DFT results

## BaPtBe in Cmce, (100) surface
r2SCAN+rVV10 results
WF: 1.79 eV

## CsCl-type PdMg(211) surface in Pm-3m
PBE results
WF: 3.82 eV